Simulation summary

Compound, System, Functional, Nearest-neighbour distance from the molecule's C to surface Ru [Å], "Δz of the precursor's Hf from the undisturbed layer's top heavy atom, positive above it [Å]", Q_Bader(adsorbate) [e]
bare Ru(0001), "(cyclopentadienyl)tris(dimethylamido)hafnium adsorbed on a full inhibitor layer of 2,2,6,6-tetramethyl-3,5-heptanedione (enol) (bound by Hthd → C11H19O2* + ½ H2; 1.9 per nm²), less one molecule per cell,, 1.57 nm² cell", r2SCAN+rVV10, 2.19, -0.5, -0.31